First-principles data

According to r²SCAN, MgSc4S5 (space group I4/m) has a reflectance (450 nm) of 3 %, a reflectance (550 nm) of 54 %, a reflectance (633 nm) of 71 % and a reflectance (650 nm) of 73 %.

According to r²SCAN, La2Pt4CuAs3 (space group P-4m2, tetragonal) has a permittivity at 633 nm (ε1) of 4.8 and a permittivity at 633 nm (ε2) of 17.

According to r²SCAN with spin–orbit coupling, barium tungstate (BaWO4) (space group Cmcm, orthorhombic) has a valence spin splitting of 0.00 meV, a valence spin splitting coefficient α of 0.00 eV Å, a conduction spin splitting of 0.00 meV and a conduction spin splitting coefficient α of 0.00 eV Å.

At the HSE level, ScFe2CoC (space group P4/mmm, tetragonal) shows a calculated band gap of 0.00 eV.

According to r²SCAN+rVV10, TaMo2Se6 (space group C2/m, monoclinic) has a states at the Fermi level of 0.15 per eV per atom.

According to r²SCAN, Sr2ZnTe2F2 (space group P-4m2, tetragonal) has a formation energy of -2.54 eV/atom.

At the r²SCAN+U shifted to the HSE06 gap level, Ca2MnTaO6 (space group P-1, triclinic) shows a refractive index at 589 nm (at 43° from a) of 2.06, a refractive index at 589 nm (at 44° from b) of 2.16 and a refractive index at 589 nm (at 16° from c) of 2.18.

At the r²SCAN+rVV10 level, La4SiAsS2 (space group P2/m, monoclinic) shows an elastic constant (C46) of 20.1 GPa.